* bare w-ZnO(10-10), surface Zn atom (bonded to 3 O, and to N of the adsorbate; 0.1 Å above the adsorbate-free surface's top heavy atom; one of 2 alike) beside the adsorbed product of the step N2H4 → NHNH2* + H* (N2H4 dissociates at a bond to H), coverage 0.75 per nm²: HSE06 ΔSCF on r²SCAN+rVV10 geometries (remark: the product may have lower forms) Zn 2p3/2 binding energy shift relative to the substrate peak 0.01 eV